DFT results

## amorphous In-Ga-Zn oxide (In:Ga:Zn = 3:1:1), In atom (bonded to 5 O and 1 H; to 6 O without the defect; 1.99 Å from the defect) at an O vacancy holding two H (charge +2; as one H on metal and a hydroxyl; the missing O was bonded to 3 In and 1 Zn; nearest metals In at 2.1 Å, In at 2.2 Å, Zn at 2.7 Å, In at 2.7 Å and Zn at 2.9 Å)
DFT-r2SCAN results
remark: such values missed their lab check, which had only other elements; a learned potential made the glass
QCC C_Q for In-115: -135 MHz
quadrupolar asymmetry parameter ηQ: 0.35

## In-Ga-O in the amorphous phase (In:Ga at. ratio 1:5), In atom (bonded to 5 O at 2.07 to 2.26 Å), defect-free, quenched sample 8
DFT-r2SCAN results
remark: such values missed their lab check, which had only other elements; a learned potential made the glass
QCC C_Q for In-115: 197 MHz
quadrupolar asymmetry parameter ηQ: 0.58

## amorphous In-Ga-Zn oxide (In:Ga:Zn = 5:1:3), In atom (bonded to 6 O; to 5 O without the defect; 3.91 Å from the defect) at an O vacancy holding one H (charge +1; as H on metal; the missing O was bonded to 2 In and 2 Zn; nearest metals In at 1.9 Å, Zn at 2.0 Å, Zn at 2.4 Å, In at 2.6 Å and Ga at 3.5 Å)
DFT-r2SCAN results
remark: such values missed their lab check, which had only other elements; a learned potential made the glass
QCC C_Q for In-115: 394 MHz
quadrupolar asymmetry parameter ηQ: 0.73

## In-Zn-O in the amorphous phase (In:Zn at. ratio 5:1), In atom (bonded to 5 O; 3.31 Å from the defect) at interstitial H (charge -1; as H on metal; nearest metals Zn at 1.7 Å, In at 2.0 Å, Zn at 2.5 Å, Zn at 3.2 Å and In at 3.3 Å)
DFT-r2SCAN results
remark: such values missed their lab check, which had only other elements; a learned potential made the glass; usually not the lowest form at this charge
QCC C_Q for In-115: 112 MHz
quadrupolar asymmetry parameter ηQ: 0.21

## amorphous mixed oxide of indium, gallium and zinc in the atomic proportions 10:1:1, In atom (bonded to 5 O at 2.03 to 2.31 Å), defect-free, quenched sample 6
DFT-r2SCAN results
remark: such values missed their lab check, which had only other elements; a learned potential made the glass
QCC C_Q for In-115: -162 MHz
quadrupolar asymmetry parameter ηQ: 0.76

## amorphous mixed oxide of indium, gallium and zinc in the atomic proportions 2:1:1, In atom (bonded to 6 O; 2.50 Å from the defect) at interstitial H (charge -1; as a hydroxyl; nearest metals Ga at 2.4 Å, In at 2.5 Å, Ga at 2.7 Å, Zn at 2.7 Å and In at 2.7 Å)
DFT-r2SCAN results
remark: such values missed their lab check, which had only other elements; a learned potential made the glass; metals trap two of the electrons, and in HSE06 such forms are almost never as stable as charge +1; includes a lasting rearrangement of the glass
QCC C_Q for In-115: -75 MHz
quadrupolar asymmetry parameter ηQ: 0.71

## amorphous mixed oxide of indium, gallium and zinc in the atomic proportions 4:1:1, In atom (bonded to 6 O; 3.59 Å from the defect) at interstitial H (charge -1; as H on metal; nearest metals In at 1.8 Å, In at 2.1 Å, Zn at 3.0 Å, In at 3.1 Å and In at 3.4 Å)
DFT-r2SCAN results
remark: such values missed their lab check, which had only other elements; a learned potential made the glass; usually not the lowest form at this charge
QCC C_Q for In-115: -201 MHz
quadrupolar asymmetry parameter ηQ: 0.79

## amorphous In-Ga oxide (In:Ga = 2:1), In atom (bonded to 6 O; 2.72 Å from the defect) at an O vacancy holding two H (charge +2; as one H on metal and a hydroxyl; the missing O was bonded to 2 In and 1 Ga; nearest metals Ga at 1.9 Å, In at 2.2 Å, In at 2.2 Å, In at 3.4 Å and In at 3.7 Å)
LAK on r²SCAN geometries results
remark: such values missed their lab check, which had only other elements; a learned potential made the glass
QCC C_Q for In-115: 274 MHz